Calculated properties

Zn4P6N12S in I-43m, -4.5% uniaxial strain along [111], other dimensions held / DFT-r2SCAN / mean distance to the nearest neighbour 1.703 Å / shortest distance from P to its first shell of neighbours 1.606 Å / longest distance from P to its first shell of neighbours 1.620 Å
NiCoLaAs2 in P4/nmm, tetragonal / MACE-MPA-0 (machine-learned potential) / lowest optical phonon at the zone centre (negative if imaginary) 26.06 cm⁻¹
BaKAs in P-62m, hexagonal / DFT-PBEsol / theoretical band gap 0.49 eV
Cu2MoTaTi2 in P4mm, tetragonal / DFT-r2SCAN / energy of formation -0.15 eV/atom
Heusler Co2MnGe, (111)-plane biaxial strain: +2%, cell clamped out of plane / DFT (LDA) / density of states within about 0.2 eV of the Fermi level 0.347 states/eV per atom / mean Fermi velocity 4.822 10⁵ m/s / spin polarisation near the Fermi level 86.31 % / largest spin moment on one atom 3.288 μB; vs lab value: unstrained Co2MnGe (Fm-3m): ordered moment 3.61 μB (for Mn, spin moment, neutron scattering)
ordered Cd0.6Hg0.4S in Imm2, orthorhombic / B1WC / theoretical band gap 1.17 eV
tantalum phosphide (TaP) in I4_1md, tetragonal, uniaxial strain ε = +1.6% along [110] / DFT-r2SCAN / mean transverse strain -0.369 %
AlNi12As3 in P4/mmm, tetragonal / DFT-PBEsol / density of states within about 0.4 eV of the Fermi level 0.766 states/eV per atom / shear modulus (Hill average) 85.29 GPa / Young's modulus (Hill average) 225.3 GPa / elastic constant C11 301.8 GPa / elastic constant C12 163.5 GPa / elastic constant C13 165.6 GPa
wolframite-type manganese molybdate in P2/c, monoclinic, under biaxial strain of -0.75% in the (001) plane / MS-PBEl / theoretical band gap 0.51 eV
GeSi5 in C222 / DFT (LDA) / theoretical band gap 0.36 eV
HgZn3Te4 in I-42m / DFT-PBEsol / mean electron mass 0.05 m_e
SrCaSn2O6 in P4/mmm / GW (G0W0 from r2SCAN) / onset of strong absorption (10 per μm) 5.783 eV / reflectance at 589 nm 8.973 % / refractive index at 589 nm 1.855 / extinction coefficient at 589 nm 0.000 / refractive index at 193 nm 2.140 / extinction coefficient at 193 nm 0.187
Ga2Ir2Mg in P4/mbm, tetragonal, under an applied pressure of 6 GPa / HSE12s / theoretical band gap 0.00 eV
Ba2Al3InO8 in P3 / DFT-r2SCAN / energy of formation -2.97 eV/atom
Ga8P7Sb in I-42m / DFT-r2SCAN / volume 21.2 Å³/atom
RbTmO2 in R-3m / MACE-MPA-0 (machine-learned potential) / energy of formation -2.88 eV/atom